Computed values

Crystal & System & Functional & Remark & Theoretical band gap under an applied electric field of 2 V/nm [eV] \\
\hline
a 4-layer stack of MoS2 in AbA BcB CaC AbA stacking & sites lettered from the bottom, anions in capitals, in an applied vertical field D/ε0, positive upward, atoms held fixed & DFT-LDA & not checked against measurements & 0.576 \\